Simulation summary

uncovered (111) face of CoSi2 with a terminal silicon–cobalt–silicon trilayer, surface Si atom (bonded to 3 Co and 3 Si; level with the surface's top heavy atom; one of 9 alike)
functional: PBEsol ΔSCF on r²SCAN+rVV10 geometries
remark: its lab check passed, but had no case like this
core-level Si 2p3/2 binding energy (from the Fermi level, calibrated to one measured line): 98.83 eV
core-level Si 2p3/2 binding-energy shift (relative to the substrate's own line): -0.75 eV

bare Mo(110), ordered monolayer of the thiol C8H18S (R-SH → RS* + ½ H2, R = octyl), 4.09 molecules per nm², 2 per cell
functional: r²SCAN+rVV10 on rev-vdW-DF2 geometries
remark: this kind of calculation missed its lab check; such changes were mostly too negative
change in work function on coating: -2.03 eV

reaction CHF2O(g) → HCOF(g) + F(g), parent molecule: difluoromethoxy radical
functional: B2GP-PLYP-D3(BJ)//ωB97X-D3(BJ)
remark: not checked against measurements
bond dissociation energy at 0 K: 1.01 eV

interstitial O in a non-crystalline In-Ga-Zn mixed oxide (In:Ga:Zn = 3:2:1 by moles of metal), at a site where it rests at charge 0 as a peroxide ion, with O bonded to In at 2.13 Å, and O bonded to In at 2.26 Å, In at 2.36 Å, In at 2.37 Å, Fermi level at the conduction band minimum, against ½O2
functional: r2SCAN meta-GGA
remark: a learned potential made the glass; not checked against measurements, and a related check on crystals missed; one site in one model
formation energy (charge 0): 0.42 eV
formation energy (charge -2): -0.50 eV

amorphous Ta2O5 with 4.7×10¹⁴ OH/cm², reaction [C5H7O2]* + HfCl4 → Cl* + [C5H7O2]HfCl3* at a full inhibitor layer of acetylacetone (enol) (bound by Hacac + OH* → C5H7O2* + H2O; 3.1 per nm²), less one molecule per cell,, 1.27 nm² cell
functional: ωB97M-V//r²SCAN+rVV10
remark: not checked against measurements; one patch of a glass that a learned potential made; the slab has a lower form
reaction energy (from the separated reactants to the adsorbed products): -1.06 eV

symmetric tilt grain boundary in hcp Ru with tilt axis [1-100] and grain boundary plane (22-41)
functional: r2SCAN meta-GGA
remark: this method missed its lab check
grain boundary energy: 1.896 J/m²
excess volume per area: 0.25 Å

wurtzite GaN (P63mc), Sr on Ga's site, charge -1
functional: HSE06 hybrid DFT
remark: from a small supercell, whose images affect the defect strongly
distance from Sr to N (the 3 nearest N): 2.29 Å
stretching force constant between Sr and N (the 3 nearest N): 9.1 eV/Å²
distance from Sr to N (the 4th nearest N): 2.33 Å
stretching force constant between Sr and N (the 4th nearest N): 7.8 eV/Å²

gas-phase reaction Si(CH3)2(N(CH3)2)2 + cyclo[NHSiH2NHSiH2] → Si(CH3)2(N(CH3)2)(cyclo[NSiH2NHSiH2]) + HN(CH3)2, second reactant: a molecular model of a silazane ring of two Si; surface modeled: silicon nitride
functional: ωB97M-V//ωB97X-D3(BJ)
remark: not checked against measurements; a structure keeps a stray imaginary mode
reaction enthalpy at 298 K: -26.4 kJ/mol
Gibbs energy of reaction at 100 °C and 1 bar: -29.2 kJ/mol
Gibbs energy of reaction at 200 °C and 1 bar: -29.6 kJ/mol
Gibbs energy of reaction at 300 °C and 1 bar: -29.8 kJ/mol
Gibbs energy of reaction at 400 °C and 1 bar: -30.0 kJ/mol

InGaZnO4 (amorphous), O atom (bonded to 1 In, 1 Ga and 2 Zn; 2.90 Å from the defect) at an O vacancy holding one H (charge -1; as H on metal; the missing O was bonded to 1 Ga and 2 Zn; nearest metals Ga at 1.7 Å, Zn at 1.9 Å, Zn at 2.1 Å, Ga at 3.2 Å and Ga at 3.6 Å)
functional: LAK on r²SCAN geometries
remark: such values missed their lab check; a learned potential made the glass; it may ionize in a larger cell; metals trap two of the electrons, and in HSE06 such forms are almost never as stable as charge +1
quadrupole coupling C_Q of ¹⁷O: -2.47 MHz

unsupported 5-cation-layer Hf0.5Zr0.5O2 (101) slab cleaved from the tetragonal P42/nmc phase, indexed on a 3.6 × 3.6 × 5.2 Å cell, Hf and Zr in alternate planes, with 1 × (O added as a peroxide) on each face per 45 Å² cell
functional: r²SCAN+rVV10
remark: not checked against measurements
mean bond length of O bound to 3 cations (at the surface): 2.17 Å
mean Bader charge of O bound to 3 cations (at the surface): -1.33 e
mean bond length of O bound to 4 cations (at the surface): 2.20 Å
mean Bader charge of O bound to 4 cations (at the surface): -1.34 e
mean bond length of peroxide O bound to 1 cation (at the surface): 2.05 Å
mean Bader charge of peroxide O bound to 1 cation (at the surface): -0.62 e

gaseous InFI⁻, singlet, anion of: fluoroiodoindium
functional: ωB97X-D3(BJ)
In-F distance: 2.063 Å
In-I distance: 2.903 Å
F-In-I angle: 97 degrees

reaction MoO2Cl2* + SiCl3* → MoO2Cl* + SiCl4* on Mo/Si-terminated tetragonal MoSi2(110)
functional: rev-vdW-DF2
remark: this method missed its lab check
activation barrier from the separately adsorbed reactants: 0.78 eV

oxygen vacancy near the a-SiO2/a-InGaZnO4 interface (model 2), 5.4 Å into the amorphous SiO2 from interface 1, total charge 0, reaction: Si-Si + H2S → Si-SH + H-Si
functional: r2SCAN meta-GGA
remark: one path at one site in one model; an end point may not be fully relaxed; more than one step, with one saddle converged; not checked against measurements
energy of the transition state relative to the neutral site alone and H2S in the gas: 2.16 eV

unimolecular decomposition HfCl3(OAc)⁻ → OAc + HfCl3⁻ in vacuum
functional: ωB97M-V//ωB97X-D3(BJ)
remark: not checked against measurements
dissociation energy at 0 K: 5.30 eV

clean Si(100)-p(2×2) with buckled dimers, O atom (bonded to C and Si; one of 3 alike) of intact adsorbed Si(OEt)4, coverage 0.85 per nm²
functional: HSE06 ΔSCF on r²SCAN+rVV10 geometries
remark: its lab check passed, but had no case like this; at best metastable, as a reacted form is lower
core-level O 1s binding energy (from the vacuum level of the adsorbate-free surface, calibrated to one measured line): 538.06 eV

hydroxylated α-Al2O3(0001), with 15.3 bridging OH per nm², reaction O-H* + W(NtBu)2(NMe2)2 → O-W(NtBu)2(NMe2)* + HNMe2 (first ligand exchange), 1.37 nm² cell
functional: rev-vdW-DF2//r²SCAN+rVV10
remark: r2SCAN+rVV10 missed its lab check on barriers; a lower path may exist; includes a rearrangement after desorption
overall barrier (largest rise from any state to a later one, desorption included): 0.75 eV

BC adsorbed on Si-terminated C54-TiSi2(111)
functional: rev-vdW-DF2
remark: this method missed its lab check
formation energy (against BH3(g), CH4(g) and H2(g)): 0.37 eV

In2O3 (amorphous), In atom (bonded to 5 O and 1 H; to 5 O without the defect; 2.02 Å from the defect) at interstitial H (charge -1; as H on metal; nearest metals In at 1.9 Å, In at 2.0 Å, In at 2.8 Å, In at 2.8 Å and In at 3.1 Å)
functional: r2SCAN meta-GGA
remark: such values missed their lab check, which had only other elements; a learned potential made the glass; usually not the lowest form at this charge; includes a lasting rearrangement of the glass
quadrupole coupling C_Q of ¹¹⁵In: -111 MHz
field-gradient asymmetry η: 0.48

interstitial H in a non-crystalline In-Ga-Zn mixed oxide (In:Ga:Zn = 2:3:1 by moles of metal), 174-atom sample no. 2, Fermi level at the conduction band minimum, against ½H2
functional: HSE06 hybrid DFT
remark: a learned potential made the glass; not checked against measurements; includes a lasting rearrangement of the glass
formation energy at the most stable site (charge -1, as a hydroxyl beside two trapped electrons): -0.02 eV

SiO2/Si(001) (model 4), O atom (bonded to 2 Si at 1.57 to 1.81 Å with an angle of 153°; 0.0 Å from the defect's centre; 3.1 Å into the amorphous SiO2 from the interface) at an O dangling bond (backed by one Si) (charge -1; 3.1 Å into the amorphous SiO2 from the interface) in a stack
functional: PBEsol ΔSCF on HSE06 geometries
remark: atoms' shifts narrowly missed their lab check; one small model of the interface
core-level O 1s binding-energy shift (relative to the same atom without the defect): -2.41 eV
initial-state part of the O 1s shift (relative to the same atom without the defect): -1.75 eV
final-state (screening) part of the O 1s shift (relative to the same atom without the defect): -0.66 eV

Si–Si bond-breaking reaction between HF2⁻ and SiH2(OH)-Si(SiH3)2GeH3, a cluster model for SiGe, in water, 3 further explicit waters, etchant at 1 mol/L, associative path
functional: ωB97M-V/SMD//B3LYP-D4
remark: this method missed its lab check
electronic energy of the reactant complex relative to the separated reactants: -39.8 kJ/mol
electronic energy of the first intermediate relative to the separated reactants (adduct): -8.3 kJ/mol
electronic energy of the second transition state relative to the separated reactants (Si-F forms, Si-O breaks and H transfer): 11.5 kJ/mol
electronic energy of the second intermediate relative to the separated reactants (adduct): -53.8 kJ/mol
electronic energy of the third transition state relative to the separated reactants (Si-Si breaks and H transfer): -4.5 kJ/mol
electronic energy of the third intermediate relative to the separated reactants (with the bond broken and a new group on the center): -47.5 kJ/mol

perovskite CaTiO3 with 2 Y for Ti and 1 O vacancy in 8 formula units, lowest arrangement found, stress-free, space group P1
functional: r²SCAN+rVV10
remark: not checked against measurements
largest displacement of O from its ideal site: 0.94 Å

(011)-oriented twin boundary within monoclinic HfO2
functional: r2SCAN meta-GGA
remark: may depend on the cell's size
shortest Hf-Hf distance: 3.26 Å
shortest Hf-O distance: 1.99 Å
shortest O-O distance: 2.47 Å

amorphous mixed oxide of indium, gallium and zinc in the atomic proportions 1:1:4, Zn atom (bonded to 4 O; 2.49 Å from the defect) at interstitial H (charge -1; as a hydroxyl; nearest metals Zn at 2.5 Å, Zn at 2.6 Å, In at 2.7 Å, In at 2.8 Å and Zn at 2.9 Å)
functional: r2SCAN meta-GGA
remark: not checked against measurements; a learned potential made the glass; it may ionize in a larger cell; metals trap two of the electrons, and in HSE06 such forms are almost never as stable as charge +1; without the cell's charged background, about 0.2 eV higher per unit of positive charge; with the core hole its sign may differ
initial-state Zn 1s binding-energy shift (relative to its element's mean in the defect-free film): 0.29 eV
initial-state Zn 1s binding-energy shift (relative to the same atom without the defect): 0.28 eV

aqueous cleavage of the In-O bond of In(OH)2(H2O)-OZn(OH)(H2O)2 (a cluster model of an oxide of In, Ga, Zn or Sn, such as IGZO or ITO) by OH⁻, 3 further explicit waters, etchant at 1 mol/L, hydrolysis
functional: PBE0-D3(BJ)/SMD//B3LYP-D4
remark: this method missed its lab check; includes the metal's uptake of water; the metal may hold too few waters; forms with a further bridge, which can be much lower, were left out
Gibbs energy of the reactant complex relative to the separated reactants (25 °C): -32.8 kJ/mol
Gibbs energy of the transition state relative to the separated reactants (In-O breaks, 25 °C): 1.5 kJ/mol
Gibbs energy of the product complex relative to the separated reactants (25 °C): -17.2 kJ/mol

amorphous oxide of In and Zn in the atomic ratio 1:3, Zn atom (bonded to 4 O; 2.73 Å from the defect) at an O vacancy holding one H (charge +1; as H on metal; the missing O was bonded to 2 In and 2 Zn; nearest metals In at 2.1 Å, Zn at 2.2 Å, In at 2.5 Å, Zn at 2.7 Å and Zn at 2.7 Å)
functional: HSE06 on r²SCAN geometries
remark: such values missed their lab check; a learned potential made the glass
quadrupole coupling C_Q of ⁶⁷Zn: 18.2 MHz

amorphous SiO2 with 4.1×10¹⁴ OH/cm², RuO4 adsorbed on a full inhibitor layer of (dimethylamino)trimethylsilane (bound by SiMe3(NMe2) + H* → SiC3H9* + C2H7N; 2.8 per nm²), less one molecule per cell,, 1.45 nm² cell
functional: r²SCAN+rVV10
remark: one patch of a glass that a learned potential made; the slab has a lower form
shortest distance from the molecule's O to an inhibitor's H: 2.54 Å
height of the precursor's Ru above the undisturbed layer's top heavy atom: -0.6 Å
net Bader charge of the adsorbed molecule: -0.04 e

gas-phase ligand exchange SiH3N(CH3)2 + AlI3 → SiH3I + Al(N(CH3)2)I2
functional: r²SCAN-D4//ωB97X-D3(BJ)
remark: not checked against measurements
reaction enthalpy at 298 K: 11.4 kJ/mol

electron-attachment-induced cleavage of vapor-phase IrCl2(NH2) into neutral IrCl(NH2) and the atomic chlorine anion
functional: B2GP-PLYP-D3(BJ)//ωB97X-D3(BJ)
remark: not checked against measurements; includes a large, rough spin-orbit shift; a ground state's spin is unsure; spin-contaminated
thermochemical threshold energy at 0 K: -0.17 eV

SbF3(OH)3⁻ (aq), octahedral, singlet
functional: ωB97M-V/SMD//B3LYP-D4 with 12 explicit outer waters
total intrinsic atomic orbital charge on the outer waters: -0.13 e

perovskite compound BaTiO3, (001) film at -3% biaxial strain, space group P4mm, pseudocubic axes a ≤ b, single domain at 0 K and fixed strain
functional: DFT-LDA
remark: the same calculation in r2SCAN+rVV10 missed its lab check; the cell is polar, so this may be a frozen ferroelectric's response
permittivity between fields of ±1 MV/cm (normal to the film): 21.9
polarization induced by 1 MV/cm (normal to the film, in the stiffer sense): 1.83 μC/cm²
energy density stored at 1 MV/cm (normal to the film, in the stiffer sense): 0.91 J/cm³

amorphous In-Ga-Zn oxide (In:Ga:Zn = 3:1:2), O atom (bonded to 2 In and 2 Zn at 1.96 to 2.26 Å), defect-free, quenched sample 4
functional: HSE06 on r²SCAN geometries
remark: such values missed their lab check; a learned potential made the glass
quadrupole coupling C_Q of ¹⁷O: -2.75 MHz